First-principles data

At the constrained RPA (on r2SCAN's bands without spin) level, monoclinic MgTiSeCl3 [P21/m] shows a Hund's coupling J in the frontier d bands by constrained RPA of 0.34 eV, a ratio of the cost of moving an electron between two ions to its orbitals' spread by hopping of 0.93, a ratio U/W of the frontier d bands by constrained RPA of 1.66 and a repulsion U in the frontier d bands by constrained RPA of 3.1 eV.
At the constrained RPA (on r2SCAN's bands without spin) level, TbCrO4 [I41/amd] shows a Hund's coupling J in the frontier d bands by constrained RPA of 0.39 eV, a ratio of the cost of moving an electron between two ions to its orbitals' spread by hopping of 4.02, a ratio U/W of the frontier d bands by constrained RPA of 3.57 and a repulsion U in the frontier d bands by constrained RPA of 3.8 eV.